DFT results

- Mn4 Sb3 Sn1 (space group P-6m2), V_Mn× (next to 2 Mn and 6 Sb), 32-atom supercell, referenced to the pure elements: DFT-PBEsol formation energy 0.17 eV
- Cd2 Mn3 Sc2 Zn2 (space group Fmm2): DFT-r2SCAN density of states within about 0.4 eV of the Fermi level 0.625 states/eV per atom
- Ag3 Cu1 Nb4 O12 (space group P1): DFT-HSE06 calculated band gap 1.96 eV
- Mn4 Mo1 V5(110) surface (space group P4/mmm), 8.1 Å slab: HISS calculated band gap 0.00 eV
- Cd2 Hg1 S2 Se1 (space group Cmc2_1): Stillinger-Weber (force field) bulk modulus 59 GPa
- Co2 Cr1 Ti1 (space group P4/mmm), Co_Ti×, 32-atom supercell: GAM (remark: doubtful) density of states within about 0.4 eV of the Fermi level 0.753 states/eV per atom, spin polarisation near the Fermi level 25.53 %, net spin moment of the cell 37.49 μB, largest spin moment on one atom 2.466 μB
- Hf2Zr4CN5 (space group Pmmm): BEEF-vdW density of states within about 0.4 eV of the Fermi level 0.315 states/eV per atom
- Hf2 Si1 (space group I4/mcm), Rh_Si, substitution level 1/8: DFT-r2SCAN lattice constant a 6.540 Å, lattice constant c 5.229 Å, mean distance from the doped site to its 10 nearest neighbours 2.763 Å, change in volume per atom 0.583 %
- Au3 Zr1(100) surface (space group Pmmn), 7.2 Å slab: DFT-r2SCAN work function 4.52 eV
- Cu1 Hf5 Pb3 (space group P6_3/mcm), Sb_Pb, substitution level 1/12: DFT-PBEsol density of states within about 0.4 eV of the Fermi level 0.700 states/eV per atom
- Li1 Rh1 Se2(10-10) surface (space group P-3m1), 6.5 Å slab: DFT-r2SCAN electron affinity 5.33 eV
- Ir1 La1 Zn1, thin (11-20)-oriented layer, thickness: approx. 11 Å: DFT-PBEsol density of states within about 0.2 eV of the Fermi level 0.462 states/eV per atom